Simulation summary

reaction Ni(CO)4* → Ni(CO)3* + CO* on Ni-terminated δ-Ni2Si(100) (axes b < a < c) precovered with 3.8 CO per nm², surface cell area 1.05 nm²
functional: r²SCAN+rVV10//rev-vdW-DF2
remark: the same calculation in rev-vdW-DF2 missed its lab check on clean surfaces' barriers; the layer rearranges into a higher form than its reference, and a lower one may exist; it may split as it lands; only an estimate, as no saddle converged
transition-state energy relative to the adsorbed reactant: 0.04 eV

aqueous [Ni(NH3)5(H2O)]³⁺, octahedral, doublet
functional: ωB97M-V/SMD//B3LYP-D4 with no outer waters
energy of the highest occupied molecular orbital: -10.741 eV
energy of the lowest unoccupied molecular orbital (which may be diffuse): -2.114 eV
continuum solvation energy: -1860.3 kJ/mol
electric dipole moment with respect to the center of mass: 1.91 D

In at the Σ11 (113)[1-10] symmetric tilt grain boundary in bcc Mo, areal solute density 1/0.99 nm⁻²
functional: RPBE
remark: only its sign in r2SCAN was checked against measurements
Rice-Wang change in work of separation per solute atom, solute at its most stable site on either fracture surface (negative if embrittling): -1.08 eV

Ta(CH3)2Cl3 + HCl → Ta(CH3)Cl4 + CH4 (gas-phase protonolysis)
functional: ωB97M-V//ωB97X-D3(BJ)
Eckart tunneling correction factor for the highest transition state at 100 °C: 1.1
Eckart tunneling correction factor for the highest transition state at 200 °C: 1.1
Eckart tunneling correction factor for the highest transition state at 300 °C: 1.1
Eckart tunneling correction factor for the highest transition state at 400 °C: 1

aqueous cleavage of the Ti-N bond of Ti(OOH)(OH)2-NHTi(OH)3 (a cluster model of titanium nitride in peroxide) by H2O2 (keeping its O-O bond), 1 M etchant, 3 more waters treated explicitly, bond from the metal to the incoming group forms first
functional: ωB97M-V/C-PCM//B3LYP-D4
remark: this method missed its lab check; includes the metal's uptake of water; the metal may hold too few waters; forms with a further bridge, which can be much lower, were left out
Gibbs energy change ΔG for forming the prereaction complex from the separated reactants at 25 °C: -3.1 kJ/mol
ΔG‡(TS1) vs. separated reactants (Ti–O formation, 25 °C): 17.4 kJ/mol
G(first intermediate) − G(separated reactants) at 25 °C (intermediate with the bond intact and a new non-water group on the metal): 2.9 kJ/mol
Gibbs free energy of the second intermediate (bond intact, new non-water ligand on the metal) relative to the separated reactants at 25 °C: -41.1 kJ/mol
Gibbs energy ΔG of transition state 3 (hydrogen transfer step) with respect to infinitely separated reactants at 25 °C: -33.3 kJ/mol
IM3 free energy (ΔG) measured from the separate reactants at 25 °C with a new group other than water attached to the metal before bond cleavage: -68.3 kJ/mol

bixbyite In2O3, Br-on-O substitution, charge +2, spin 1/2, about C1 symmetry, nucleus: Br with 1 O at 2.36 Å and 4 In at 2.48 to 2.97 Å, part of the defect, 2.36 Å from the atom with the most spin
functional: HSE
⁷⁹Br nuclear quadrupole coupling constant (NQCC), eQV_zz/h: 180 MHz
asymmetry parameter η: 0.11
Voronoi spin population of the atom: 0.215 electrons
l = 0 projected spin population in the atom's PAW sphere: 0.012 electrons
p-orbital spin population in the atom's PAW sphere: 0.163 electrons
d contribution to the site's PAW-sphere spin magnetisation: 0.004 electrons

zinc-blende GaAs in F-43m, Ti on Ga's site, charge 0, spin 1/2, about D2d symmetry, nucleus: As with 4 Ga at 2.45 to 2.46 Å, 6.18 Å from the atom with the most spin, mean of 4 alike
functional: r²SCAN on HSE06 geometries
remark: the isotropic part lacks core polarization; in a test radical the isotropic part was over 25% off the all-electron value
Fermi contact hyperfine constant of ⁷⁵As: -3.07 MHz
axial component T of the As-75 hyperfine tensor (A∥ = a_iso + 2T): -1.06 MHz

diamond cubic Si, pair made of the C interstitial and a substitutional Ge impurity, N↑ − N↓ equivalent to 0 μB at q = 0 and 1 μB at q = -1
functional: r²SCAN
remark: such barriers missed their lab check, and real ones can be far lower
classical electron-capture energy barrier from the crossing of the configuration-coordinate curves, initial charge 0: 0.00 eV

Si2N2O in Cmc21, P on Si's site next to P on Si's site, charge -1, spin 1/2, about C1 symmetry, nucleus: O with 1 P at 1.62 Å and 1 Si at 1.64 Å, 1.62 Å from the atom with the most spin
functional: r²SCAN on HSE06 geometries
remark: this charge is never the stable one; in a test radical the isotropic part was over 25% off the all-electron value
¹⁷O isotropic hyperfine coupling constant: -23.0 MHz
axial component of the ¹⁷O hyperfine tensor, (A∥ − A_iso)/2: -14.0 MHz

initially clean α-Al2O3(1-102) surface with 4.1 O atoms per nm² each replaced by 2 Br, 1.22 nm² surface cell
functional: HSE06//r²SCAN+rVV10
remark: a rebuilt layer, which a real surface needn't reach
highest occupied state of the slab's upper half relative to the vacuum level: -7.89 eV
LUMO level of the upper half of the slab relative to vacuum: -2.57 eV

amorphous ternary oxide containing indium and gallium in a mole ratio of 1 to 2, O atom (bonded to 2 In and 1 Ga at 1.83 to 2.16 Å), undefected host, quenched structure no. 6
functional: r²SCAN
remark: such values missed their lab check; a learned potential made the glass
¹⁷O quadrupolar coupling constant C_Q: 4.08 MHz
electric field gradient asymmetry parameter: 0.37

non-polar orthorhombic (Pbcn) Hf0.75Zr0.25O2 with Si on 3.12% of the cation sites, stress-free, one quasi-random Hf23Zr8SiO64 cell
functional: r²SCAN+rVV10
effective CN of Si: 5.8
d_mean(Si), bond length: 1.835 Å
effective CN of Hf: 5.8
d_mean(Hf), bond length: 2.079 Å
effective CN of Zr: 5.8
d_mean(Zr), bond length: 2.095 Å

the aqueous cleavage of the Si-P bond of Si(OH)3-PH2 (a cluster model of phosphorus-doped silicon) by F⁻, 3 further explicit waters, etchant at 1 mol/L, associative path
functional: ωB97M-V/SMD//B3LYP-D4
remark: this method missed its lab check
electronic energy of the pre-reaction complex with respect to the separated reactants: -61.4 kJ/mol
Eel(TS1, Si-F formation) − Eel(separated reactants): -40.1 kJ/mol
relative electronic energy of the first intermediate (adduct, separated reactants = 0): -57.0 kJ/mol
second-step (Si–P bond scission) transition-state electronic energy relative to the reactants at infinite separation: -36.7 kJ/mol
E_elec rel. to isolated reactants (2nd intermediate, bond broken, new group on centre): -59.7 kJ/mol
electronic energy of the third saddle point (H transfer) relative to the separated-reactant limit: -41.1 kJ/mol

an N vacancy with added O near the interface of SiO2 on GaN(1-100), 0.5 Å into the GaN from interface 1
functional: HSE
remark: one site in one model; shallow levels aren't counted
preferred charge state in the p-type limit (Fermi level at the GaN VBM): 1 e
stable defect charge state at EF = EC of GaN: -1 e

Ru(chd)(CO)3 adsorbed on Ru(10-15), chd: 1,3-cyclohexadiene
functional: optB88-vdW//rev-vdW-DF2
remark: the same calculation in rev-vdW-DF2 missed its lab check on binding energies; some starts fell apart, so it may be short-lived
Gibbs adsorption energy within the harmonic approximation at 200 °C and 10 Pa: -2.82 eV
Gibbs adsorption energy within the harmonic approximation at 300 °C and 10 Pa: -2.50 eV
Gibbs adsorption energy within the harmonic approximation at 400 °C and 10 Pa: -2.18 eV

the gas-phase abstraction Ru(cod)(CO)3 + Cl → Ru(cyclo[CH2CH2CHCHCH2CHCHCH])(CO)3 + HCl, cod: 1,5-cyclooctadiene
functional: transition-state theory with Eckart tunneling on r²SCAN-D4//ωB97X-D3(BJ)
remark: not checked against measurements; in ωB97M-V at 300 °C it's limited by collisions, so only an upper bound; overstated, as the saddle lies below the reactants
log10 of the bimolecular rate constant in cm³/(molecule·s) at 100 °C (high-pressure limit): -9.4
log10 of the bimolecular rate constant in cm³/(molecule·s) at 200 °C (high-pressure limit): -9.4
log10 of the bimolecular rate constant in cm³/(molecule·s) at 300 °C (high-pressure limit): -9.3
log10 of the bimolecular rate constant in cm³/(molecule·s) at 400 °C (high-pressure limit): -9.3

Ir on one Si site 2.7 Å below the Si-terminated hexagonal MoSi2(10-11) surface
functional: BEEF-vdW on rescaled rev-vdW-DF2 geometries
remark: the same calculation in rev-vdW-DF2 missed its lab check on pure metals
substitution energy E_sub (Ir on the Si site, elemental solid reference states): 1.22 eV
energy of segregation from the corresponding site 4.5 Å deep to this site (negative if favorable): -0.59 eV

baddeleyite-type HfO2, pair made of the Li interstitial and a Sr-on-Hf substitution, total magnetization (μB): 1 for q = 0, 0 for q = -1, metastable minimum for q = -1
functional: HISS
remark: one charge is never the lowest (negative U)
configuration coordinate displacement ΔQ for the 0/-1 transition: 4.51 amu^½ Å
maximum ionic displacement between the 0 and -1 charge states: 0.35 Å

amorphous ternary oxide containing indium and zinc in a mole ratio of 1 to 2, O atom (neighbours Zn at 1.93 Å (which has 4 O), Zn at 1.96 Å (4 O), In at 2.22 Å (6 O), In at 2.32 Å (5 O)), defect-free, melt-quenched sample 1, broadened by 1 eV, energy scale aligned to the experimental peak of ZnO
functional: r²SCAN with half a core hole
remark: not checked against measurements; a learned potential made the glass
oxygen K-edge photoabsorption cross section at peak 1 of 4: 1.03 Mb
σ_peak (O K-edge, 2nd of 4 peaks): 0.96 Mb
O K-edge XANES peak cross-section (peak 3 of 4): 0.82 Mb
oxygen K-edge X-ray absorption cross section at peak 4 of 4: 0.48 Mb

bare RuO2(110), ordered monolayer of the sulfonic acid C4H10O3S (R-SO3H → RSO3* + H*, R = butyl, H* on a surface anion), 3.4 molecules per nm², 2 per cell
functional: rev-vdW-DF2
remark: r2SCAN+rVV10's magnetism here may be an artefact; without spin, though the layer may be magnetic
count of tail torsion angles in the gauche state: 0 per cell
avg. no. of bonds to substrate: 1.5 per molecule
avg. bond length, adsorbate O to substrate Ru: 2.07 Å

ordered Mg0.5Zn0.5Se in P-4m2, B-on-Se substitution, alloy with an ordered atomic arrangement
functional: r²SCAN+rVV10
remark: this charge state isn't settled
shortest B–Se separation, defect charge +3: 2.09 Å
off-center distance of the B dopant, charge state +3: 2.38 Å

the reaction Ir(acac)3* → Ir(acac)2* + acac* on Ir(111) precovered with 15.5 Zn per nm², 1.61 nm² cell, acac: acetylacetonate
functional: RPBE//rev-vdW-DF2
remark: the reactant is unbound in this method, so this means little
transition-state energy relative to the adsorbed reactant: 3.52 eV

h-BN in P63/mmc, Al on B's site next to N on B's site, at the measured lattice, charge +1, spin 1/2, about C1 symmetry, nucleus: Al with 4 N at 1.74 to 2.04 Å, part of the defect, 2.75 Å from the atom with the most spin
functional: HSE
remark: the isotropic part lacks core polarization
aluminum-27 A-tensor principal value closest to zero: 8.92 MHz
principal ²⁷Al hyperfine coupling of second-largest magnitude: 9.78 MHz
largest-magnitude principal value of the ²⁷Al hyperfine tensor: 14.7 MHz

cubic Y2O3, Al-on-Y substitution, Y sublattice position coordinated by 6 O atoms, mean separation 2.28 Å, total spin magnetization 0 μB (charge state 0), 1 μB (charge state -1)
functional: DD-r²SCAN
remark: such values missed their lab check
Franck–Condon energy EFC in final charge state 0, from the ground-state geometry of initial charge state -1: 1.35 eV
Huang–Rhys factor in charge state 0, starting from the geometry of charge state -1: 35
effective phonon energy ħΩ in charge state 0, along the 0/-1 configuration coordinate: 34 meV
effective phonon energy ħΩ in charge state -1, along the 0/-1 configuration coordinate: 34 meV